Calculated properties

With PBEsol ΔSCF on HSE06 geometries, we obtain for a Hf atom (bonded to 6 O at 1.95 to 2.23 Å and 1 H at 2.43 Å; bonded to the added H; 1.1 Å into the monoclinic HfO2 from the interface) at interstitial H (charge -1; 0.8 Å into the amorphous SiO2 from the interface) in a stack of monoclinic HfO2(001) on amorphous SiO2 (remark: atoms' shifts narrowly missed their lab check; one small model of the interface; the frozen core made Hf's shifts 21% too large in test molecules) a Hf 4f CLS vs. the same atom with the defect absent of -0.39 eV, a Hf 4f binding-energy shift excluding final-state screening, vs. the same atom with no defect of -0.33 eV and a final-state relaxation contribution to the Hf 4f BE shift vs. the same atom with no defect of -0.06 eV.
Calculations on a defect pair of a N interstitial and a N interstitial in monoclinic HfO2 (charge 0, atom: Hf with 7 O at 2.09 to 2.26 Å and 2 N at 2.26 to 2.72 Å, 2.3 Å from the defect) with r2SCAN ΔSCF (remark: such values missed their lab check, which had only other elements; the frozen core may make Hf's shifts 10 to 20% too large) yield a Hf 4f BE shift vs. pristine crystal of 0.32 eV, a Hf 4f initial-state CLS vs. defect-free bulk of 0.40 eV and a final-state contribution to the Hf 4f core-level shift relative to the perfect crystal of -0.08 eV.